Calculated properties

PdMoHf₂ in P4/mmm, (110) face, thickness t = 4.7 Å | vdW-DF-cx | workfunction 3.90 eV
Pd₃Mg₂Sb, (11-20) film, ca. 9 Å thick, in the ordered crystal's own setting, outermost Mg sites occupied by Ca | DFT (PBEsol) | workfunction 2.92 eV
ZnCaBa in C2/m, (110) face, thickness t = 8.5 Å | DFT (PBEsol) | workfunction 2.37 eV
Ni₂CoMo₃Si₃ in Imm2, (100) face, thickness t = 5.5 Å | DFT (PBEsol) | workfunction 4.76 eV
Rh₂SrSiGe in P4/nmm, (110) face, thickness t = 6.3 Å | DFT (r2SCAN) | workfunction 3.62 eV
TiWSiGe₃ in C2, (100) face, thickness t = 10.5 Å | DFT (PBEsol) | workfunction 4.48 eV
AgAuSc in I4mm, (110) face, thickness t = 7.4 Å | DFT (PBEsol) | workfunction 4.18 eV
TaRh in P4/mmm, (101) surface, 18.2 Å film | DFT (r2SCAN) | workfunction 4.42 eV
Y3InS in Cmcm, (100) surface, 5.8 Å film | DFT (PBEsol) | workfunction 2.95 eV
CrW₂ in I4/mmm, (101) face, thickness t = 11.6 Å | DFT (LDA) | workfunction 4.12 eV
W₄VSi₃ in I4/mcm, (101) face, thickness t = 6.4 Å | hybrid DFT (HSE06) | workfunction 4.59 eV
Ni₄Pd, (110) film, film thickness ~9 Å, {100}-oriented with respect to the parent cubic axes | hybrid DFT (HSE06) (remark: doubtful: the run may have ended in a false, metastable or unconverged electronic or spin state) | workfunction 4.48 eV
MoTa₃ in Imma, (110) face, thickness t = 7.9 Å | DFT (r2SCAN) | workfunction 3.96 eV
IrRuTaMg in F4̄3m, (110) face, thickness t = 11.0 Å | HLE16 | workfunction 4.69 eV
WNbTaSi₆ in Fmm2, (100) face, thickness t = 4.6 Å | hybrid DFT (HSE06) | workfunction 4.33 eV
Co₂La₄Mg₃ in P2/m, (110) face, thickness t = 13.2 Å | DFT (PBEsol) | workfunction 2.91 eV
CoFe₄ in Fmmm, (010) face, thickness t = 5.9 Å | optB88-vdW | workfunction 4.79 eV
Nb2Mo3Si10 in Fmmm, (001) surface, 11.4 Å film | r²SCAN+SOC | workfunction 3.73 eV
GaRhV₂ in I4/mmm, (100) face, thickness t = 4.1 Å | DFT (r2SCAN) | workfunction 4.55 eV
TiS₅ in Cmcm, sheet, thickness 1 layer | r²SCAN+D3(BJ) (remark: doubtful) | workfunction 5.23 eV
Au5Ag4Ge in P4/mmm, (101) surface, 11.4 Å film | DFT (PBEsol) | workfunction 4.77 eV
TaAsTe in Immm, (100) face, thickness t = 3.6 Å | DFT (r2SCAN) | workfunction 4.19 eV
C14 Laves phase ScTc2 in P63/mmc, (10-10) surface, 13.5 Å film | WC | workfunction 3.73 eV
Pd₈Ti in I4/mmm, (001) face, thickness t = 7.7 Å | hybrid DFT (HSE06) | workfunction 4.78 eV
Po in Pm3̄m, (001) face, thickness t = 9.9 Å | DFT (PBEsol) | workfunction 4.33 eV
CoW₂ in I4/mcm, (101) face, thickness t = 9.2 Å | AM05 | workfunction 4.22 eV
Ga₃PtBa in I4mm, (100) face, thickness t = 11.2 Å | r²SCAN+D3(BJ)+SOC | workfunction 3.51 eV
AuPd₄Ca₅ in P4/mmm, (110) face, thickness t = 9.9 Å | DFT (r2SCAN) | workfunction 2.98 eV
InRuO₄, (001) film, ca. 8 Å thick, in the ordered crystal's own setting, outermost O sites occupied by S | DFT (PBEsol) | workfunction 5.75 eV
Ni₃Si₄ in R3̄m, (112̄0) face, thickness t = 9.0 Å | hybrid DFT (HSE06) | workfunction 4.92 eV
Al₅Ag in P3̄m1, (101̄0) face, thickness t = 9.9 Å | DFT (PBEsol) | workfunction 4.16 eV
Ba2SrTaO6 in C2/m, (010) surface, 6.0 Å film | HISS | workfunction 5.69 eV